Task: estimate the r2SCAN result for a neutral vacancy on the Ni sublattice (V_Ni) in full-Heusler Ni2HfSn (Fm-3m) (Ni-rich regime).
Answer: ΔEf without atomic relaxation 0.42 eV and total magnetic moment change ΔM 0.0 μ_B

Task: estimate the HSE06 result for As on Si's site next to interstitial N in diamond cubic Si (Fd-3m).
Answer: metastable (2+/+) double donor level above the valence band 0.23 eV, metastable (2+/+) double donor level below the conduction band 0.92 eV, metastable (+/0) donor level above the valence band 0.10 eV and metastable (+/0) donor level below the conduction band 1.05 eV

Task: estimate the r²SCAN+rVV10 result for a disordered solid solution of Bi2S2.25Se0.75 (Pnma).
Answer: formation enthalpy -0.44 eV/atom

Task: estimate the HSE06 result for Cu2MgSiTeSe3(11-1) (Cm) (terminated by a half layer of Mg, with Se beneath, from the bulk band edges).
Answer: conduction band minimum below the vacuum level 3.74 eV